Calculated properties

Al1 Ge1 O3 (P-31m, #162), temperature: 300 by Boltzmann equation in PET-MAD, on a structure that the potential relaxed and DFT didn't => share of the lattice thermal conductivity that is tunnelling between modes at 300 K by the Boltzmann equation in a learned potential 1.25 %, share of the heat-carrying phonons' scattering that is by four-phonon collisions at 300 K by the Boltzmann equation in a learned potential 2.0 %, free path beyond which half of the heat is carried at 300 K by the Boltzmann equation in a learned potential 140.8 nm, lattice thermal conductivity along a at 300 K by the Boltzmann equation in a learned potential 40.49 W/(m K), lattice thermal conductivity along b at 300 K by the Boltzmann equation in a learned potential 40.49 W/(m K), lattice thermal conductivity along c at 300 K by the Boltzmann equation in a learned potential 25.04 W/(m K)
Ag2 Hg1(010) surface (Immm, #71) by r2SCAN+rVV10 => work function 4.40 eV